{"compound": "the reaction MoO2I2* → MoO2I* + I* on Mo(321) precovered with 10.8 O per nm²", "system": "1.11 nm² cell", "method": "rev-vdW-DF2", "remark": "the layer rearranges into a higher form than its reference, and a lower one may exist", "Mo-I bond length in the transition state (breaking bond) [angstrom]": 4.04, "rigid-slab imaginary frequency at the first-order saddle point, given as a positive number [1/cm]": 34, "q_ads(TS), net Bader charge [e]": -1.69, "E_ZPE(TS) − E_ZPE(IS) [eV]": -0.01}